{"formula": "AlB5N6", "sg": "Amm2, orthorhombic", "xc": "PBEsol+D3(BJ)", "theoretical band gap [eV]": 2.22}
{"formula": "BiSbSe3", "case": "atomically thin sheet", "xc": "HSE06@PBE", "theoretical band gap [eV]": 1.15}
{"formula": "GaAl2Sb3", "sg": "Cc, monoclinic", "xc": "DFT (PBEsol)", "volume [Å³/atom]": 29.1}
{"formula": "CoPd2Au2Cu", "sg": "Pm, monoclinic", "case": "(001) in-plane biaxial strain of +2%", "xc": "DFT (PBE)", "net moment [μB/atom]": 0.38}